protolysis reaction TiCl4(g) + (CH3)2NNH2(g) → Ti(CH3N(CH3)NH)Cl3(g) + HCl(g) by transition-state theory with Eckart tunneling on CCSD(T)//ωB97X-D3(BJ) (remark: the same calculation in ωB97M-V missed its lab check on rates; its basis overbinds saddles with such heavy atoms, so the barrier is probably too low) => log₁₀ of the rate coefficient in cm³ molecule⁻¹ s⁻¹ at 100 °C in the high-pressure limit -16.5, log₁₀ of the rate coefficient in cm³ molecule⁻¹ s⁻¹ at 200 °C in the high-pressure limit -16.1, log₁₀ of the rate coefficient in cm³ molecule⁻¹ s⁻¹ at 300 °C in the high-pressure limit -15.9, log₁₀ of the rate coefficient in cm³ molecule⁻¹ s⁻¹ at 400 °C in the high-pressure limit -15.7
adsorbate-free monoclinic HfO2(-111), one impact of a neutral 35 eV Ar atom, incident along the normal, aimed at a point 0.1 Å from the highest Hf atom, on a line that passes 1.69 Å from O at the top and 0.10 Å from Hf 0.9 Å below the top, slab at 0 K, depths below the host's highest atom, negative above it by r2SCAN molecular dynamics (remark: one trajectory, not a mean) => projectile–nearest-atom separation at 32.7 fs 1.92 angstrom, projectile–nearest-atom separation at 40.7 fs 2.65 angstrom, projectile–nearest-atom separation at 48.3 fs 3.02 angstrom, projectile–nearest-atom separation at 55.8 fs 3.53 angstrom
dissociative attachment process e + SnCl2(C2H4) → Cl⁻ + SnCl(C2H4) in the gas phase by PBE0-D3(BJ)//ωB97X-D3(BJ) (remark: not checked against measurements) => reaction threshold energy from thermochemistry at 0 K 0.14 eV
alpha-quartz SiO2 (space group P3221), Al on Si's site next to interstitial Cu, charge -1, spin 1/2, about C2 symmetry, nucleus: O with 2 Si at 1.62 Å, 4.59 Å from the atom with the most spin, mean of 2 alike by r2SCAN on HSE06 geometries (remark: this charge is never the stable one) => ¹⁷O nuclear quadrupole coupling e²Qq/h -4.76 MHz, atomic spin population (Voronoi partitioning) 0.008 electrons
cleavage of the NH2CH–H bond in gas-phase CH2NH2, parent molecule: aminomethyl radical by PBE0-D3(BJ)//ωB97X-D3(BJ) (remark: not checked against measurements) => BDE at 0 K 3.25 eV
Ru (ruthenium metal) (space group P63/mmc), substitutional Re atom by LAK + defect scattering theory => average residual resistivity per at.% over crystal directions, dilute limit 0.809 μΩ cm per at.%
2H-molybdenum ditelluride, P-for-Te substitution by DD-RSH-CAM (remark: a further charge may be stable; this method missed its lab check) => most positive stable charge state 0.00 e, minimum stable charge q_min -1 e
β-silicon nitride (space group P63/m), Os-for-Si substitution, charge 0, atom: Si with 4 N at 1.71 to 1.78 Å, 3.6 Å from the defect by DFT-r2SCAN => net Bader charge on Si in the ground state 3.08 e, Si Bader charge variation ΔQ with respect to the perfect lattice 0.00 e
gaseous SiH2F, name: fluorosilyl radical by ωB97X-D3(BJ) => distance from the silicon centre to a ligand hydrogen atom 1.488 angstrom, internuclear separation R(Si–F) 1.610 angstrom, F-Si-H bond angle 108 deg, hydrogen–silicon–hydrogen angle 111 deg
diamond-cubic Ge (space group Fd-3m), Bi on Ge's site next to a vacancy of Ge, net spin 1 μB at charge -2 and 0 μB at charge -3 by DD-r2SCAN (remark: depends on the cell's size) => (2-/3-) charge transition level above the VBM 0.56 eV, (2-/3-) charge transition level below the CBM 0.15 eV
MoO2(HCl)(NH) adsorbed on the Mo/N-terminated (001) surface of β-Mo2N by rev-vdW-DF2 (remark: some starts fell apart, so it may be short-lived) => intramolecular N–H bond length of the adsorbed species 1.02 angstrom, d_max(Mo-O) within the adsorbate 1.87 angstrom
bare Pt(111), ordered monolayer of the thiol C18H38S (R-SH → RS* + ½ H2, R = octadecyl) by rev-vdW-DF2 (remark: this kind of calculation missed its lab check) => most stable coverage by energy per molecule (among 3.75, 4.28 and 5) 3.75 molecules/nm²
aqueous cleavage of the Si-C bond of Si(OH)3-C2H5 (a cluster model of a low-k film, as made or after a plasma) by HF, 3 added explicit waters, c(etchant) = 1 mol/L, along the associative path by ωB97M-V/SMD//B3LYP-D4 (remark: this method missed its lab check) => electronic complexation energy (reactant complex minus separated reactants) -40.2 kJ/mol, electronic energy of the first transition state (Si–F bond formation with hydrogen transfer) with respect to the isolated reactants 13.1 kJ/mol, electronic energy of the intermediate adduct with respect to the isolated reactants -3.0 kJ/mol, electronic energy of TS2 (Si-C bond cleavage and H transfer) relative to the separated reactants 103.8 kJ/mol, electronic energy of the product complex relative to the isolated reactants -148.1 kJ/mol
gas-phase reaction SiF3CH3 → CH3 + SiF3 by optB88-vdW//PBE0-D3(BJ) => molar reaction enthalpy at 298 K 400.3 kJ/mol
gas-phase reaction Ti(NMe2)3(OSiH3) → Ti(NMe2)2(OSiH3) + NMe2 by a collision-limit estimate on CCSD(T)//PBE0-D3(BJ) (remark: not checked against measurements) => upper bound on log10(k∞/s⁻¹) at 200 °C -17.6, upper bound on log10(k∞/s⁻¹) at 300 °C -11.0, upper bound on log10(k∞/s⁻¹) at 400 °C -6.3
amorphous In-Ga-Zn-O (In:Ga:Zn = 2:1:3), O atom (bonded to 1 In, 1 Ga and 2 Zn; 3.01 Å from the defect) at an O vacancy (charge +2; the missing O was bonded to 2 In, 1 Ga and 1 Zn; nearest metals In at 2.4 Å, In at 2.5 Å, Zn at 2.6 Å, Ga at 2.8 Å and Zn at 2.9 Å) by DFT-r2SCAN (remark: such values missed their lab check; a learned potential made the glass; the sign means little, as η is near 1) => ¹⁷O quadrupolar coupling constant C_Q -1.39 MHz, asymmetry parameter of the nuclear quadrupole interaction 0.91